[r2SCAN] hafnium chromium silicide (HfCrSi) (Pnma, no. 62): E_form = -0.54 eV/atom
[PBEsol] Ag6 Al2 Ga4 S7 Se5 (P1, no. 1): E_form = -0.54 eV/atom
[PBEsol] Au3 Ba2 Ga3 Sr1 Zn6 (Fmm2, no. 42): E_form = -0.42 eV/atom
[LDA] magnesium vanadium sulfide (MgV4S8) (F-43m, no. 216) (remark: doubtful: it includes the strain energy of another functional's geometry): E_form = -1.19 eV/atom
[PET-OMAD-S (machine-learned potential)] Ca2Ag (I4/mcm): E_form = -0.22 eV/atom
[HSE06] barium scandium gold selenide (BaScAuSe3) (P2_1/m, no. 11): E_form = -1.60 eV/atom
[PET-OMat-S (machine-learned potential)] ordered Ta0.625Nb0.375C (R-3m, no. 166): E_form = -0.60 eV/atom
[HSE06] hafnium palladium hydride (Hf2PdH2) (I4/mmm, no. 139) (remark: doubtful: it includes the strain energy of another functional's geometry): E_form = -0.58 eV/atom
[HSE06] zirconium cobalt germanide (Zr2CoGe2) (C2/m, no. 12): E_form = -0.71 eV/atom
[PBEsol] Ta4CoIr5Al6 (I-42m): E_form = -0.44 eV/atom
[MACE-MPA-0 (machine-learned potential)] Ag2 Ba2 Cu2 S1 Se3 (Cm, no. 8): E_form = -0.86 eV/atom
[PET-OMAD-S (machine-learned potential)] Al1 K1 Se1 Te1 (I2_12_12_1, no. 24): E_form = -0.88 eV/atom